Calculated properties

With r2SCANh, we obtain for NiSO4 (Cmcm) (remark: in its own antiferromagnetic order) a net magnetic moment of 0.00 μB/atom.